[HSEsol] Pt4S [P-421c], at 10 GPa: electronic DOS in a window of about ±0.2 eV centered on the Fermi energy = 0.253 states/eV per atom
[r²SCAN] MgTiGa2 [P4/mmm]: electronic DOS in a window of about ±0.2 eV centered on the Fermi energy = 0.343 states/eV per atom, average vF = 5.688 10⁵ m/s, G_VRH = 67.77 GPa, polycrystalline Young's modulus (Hill) = 163.8 GPa, second-order elastic constant C11 = 179.9 GPa, second-order elastic constant C12 = 34.47 GPa
[TASK] Mn3FeNi4 [P4/mmm]: electronic DOS in a window of about ±0.2 eV centered on the Fermi energy = 0.481 states/eV per atom, spin polarization ratio near the Fermi energy = -45.83 %, largest on-site spin moment = 3.862 Bohr magnetons
[PBEsol] Ba2CuOsO6 [I4/m]: electronic DOS in a window of about ±0.2 eV centered on the Fermi energy = 0.716 states/eV per atom, spin polarization ratio near the Fermi energy = 47.67 %, largest on-site spin moment = 0.503 Bohr magnetons
[TM] TiMo2Ge2 [P4/mbm]: electronic DOS in a window of about ±0.2 eV centered on the Fermi energy = 0.758 states/eV per atom
[optPBE-vdW] MgCoCuZn [Pmmm], keeping the MgRhCuZn lattice: electronic DOS in a window of about ±0.2 eV centered on the Fermi energy = 0.767 states/eV per atom, average vF = 2.894 10⁵ m/s, spin polarization ratio near the Fermi energy = -36.66 %, largest on-site spin moment = 0.797 Bohr magnetons
[OFR2] MgZr4In5 [P4/mmm]: electronic DOS in a window of about ±0.2 eV centered on the Fermi energy = 0.565 states/eV per atom
[HSE06] YCo2Al2 [I4/mmm]: electronic DOS in a window of about ±0.2 eV centered on the Fermi energy = 0.479 states/eV per atom, G_VRH = 36.04 GPa, polycrystalline Young's modulus (Hill) = 98.65 GPa, second-order elastic constant C11 = 165.7 GPa, second-order elastic constant C12 = 94.87 GPa, second-order elastic constant C13 = 104.9 GPa
[PBEsol] Pb2CdNSb [P4/mmm]: electronic DOS in a window of about ±0.2 eV centered on the Fermi energy = 0.300 states/eV per atom
[PBEsol+SOC] UAgGa [P63/mmc]: electronic DOS in a window of about ±0.2 eV centered on the Fermi energy = 1.531 states/eV per atom, largest on-site spin moment = 2.331 Bohr magnetons, maximum absolute site-resolved orbital moment m_orb = 1.212 Bohr magnetons
[LDA] Y8Pd [P-62m]: electronic DOS in a window of about ±0.2 eV centered on the Fermi energy = 1.282 states/eV per atom
[r²SCAN] AuAgO2 [R-3m], keeping the ScAgO2 lattice: electronic DOS in a window of about ±0.2 eV centered on the Fermi energy = 0.743 states/eV per atom, average vF = 2.304 10⁵ m/s